SrRu2S4O2 (space group C2), +1% (001) biaxial strain by DFT-HSE06 -> electronic DOS in a window of about ±0.2 eV centered on the Fermi energy 0.157 states/eV per atom
LaPt3 (space group Pm-3m), at the lattice parameters of LaSn3 by rSCAN -> electronic DOS in a window of about ±0.2 eV centered on the Fermi energy 0.683 states/eV per atom
In2Al2AsSb3 (space group Pmm2) by vdW-DF2 -> enthalpy of formation -0.26 eV per atom
YCu4Al (space group F-43m) by DFT-PBEsol -> calculated VBM–CBM gap 0.00 eV
Ag3Pt4Zn (space group I4/mmm) by DFT-r2SCAN -> calculated VBM–CBM gap 0.00 eV
IrPtSn4 (space group P4/mmm), -1.6% (001) biaxial strain by DFT-r2SCAN -> strain perpendicular to the (001) plane 1.847 %
CaCu (space group Cmcm) by DFT-PBEsol -> lowest q = 0 optical phonon frequency ν_opt (minus sign if imaginary) 121.7 cm⁻¹
spinel CuGa2O4 by PET-OMat-S (machine-learned potential) -> lowest q = 0 optical phonon frequency ν_opt (minus sign if imaginary) 119.5 cm⁻¹